First-principles data

The recoil ejection of AlF from the surface of F/Al(111) at a coverage of 3.6 atoms/nm² (kick along the outward normal to the group AlF as a whole with ligands that it shared with its neighbours, which has 8 Al-Al and 1 F-Al bonds to the surface and whose Al lies 3.72 Å below the highest atom, 0.83 nm² cell at 0 K) was studied in r2SCAN+rVV10 on r2SCAN geometries (remark: the same calculation in r2SCAN missed its lab check on differences between elements' cohesive energies), where its frozen-atom removal energy (to take neutral AlF far away with every atom frozen) equals 4.03 eV.
The recoil ejection of Hf from the surface of a-HfO2 with each replaced O exchanged for 2 Br, 2.5 per nm², starting from the bare surface (kick along the outward normal to the Hf atom, which has 3 Hf-O and 4 Hf-Br bonds to the surface and lies 1.62 Å below the highest atom, 1.19 nm² cell at 0 K) was studied in r2SCAN+rVV10 on r2SCAN geometries (remark: not checked against measurements; a learned potential made the glass), where its frozen-atom removal energy (to take neutral Hf far away with every atom frozen) equals 21.87 eV.
The recoil ejection of Si from the surface of Si(100)-(2×1), with one F on each dimer atom (kick along the outward normal to the Si atom, which has 4 Si-Si bonds to the surface and lies 2.71 Å below the highest atom, 1.18 nm² cell at 0 K) was studied in PBEsol on r2SCAN geometries (remark: the same calculation in r2SCAN missed its lab check on differences between elements' cohesive energies), where its frozen-atom removal energy (to take neutral Si far away with every atom frozen) equals 9.06 eV.
Within RPBE on r2SCAN geometries, the recoil ejection of H from the surface of α-cristobalite SiO2(101) with 4.9 single silanols per nm², then modified (added HCl: 3.7 per nm²) (kick along the outward normal to the H atom and not to its ligands, which has 1 H-Cl bond to the surface or its ligands and lies 0.40 Å below the highest atom, 1.63 nm² cell at 0 K) (remark: not checked against measurements) is found to have a frozen-atom removal energy (to take neutral H far away with every atom frozen) of 4.14 eV.